Simulation summary

According to rev-vdW-DF2, the reaction Ir(CH2CHCHCH2)(Cp)* → Ir(CH2CHCHCH2)* + (Cp)* on Ir(111) precovered with 1.9 (Cp) per nm² (lateral cell area: 1.61 nm²) (remark: this method missed its lab check on clean surfaces' barriers; the layer has a lower arrangement that the search missed; DFT didn't follow the whole path; it binds differently on the clean surface; the clean surface's value is doubtful) has a ΔE_TS relative to the clean surface (gas-phase reference for both) of 0.52 eV.

According to PBEsol ΔSCF on r²SCAN geometries, a gold interstitial defect (Au_i) in 4H-SiC (P6_3mc, hexagonal) (4H polytype, charge -1, on the Si site with 4 C at 1.88 to 1.89 Å, atom: Au with 4 C at 2.05 to 2.49 Å and 1 Si at 2.27 Å, part of the defect) (remark: such values missed their lab check, which had only other elements; the frozen core may make Au's shifts too large) has an Au 4f core-level binding energy shift relative to substitutional Au on the Si site in charge state -3 of 1.98 eV.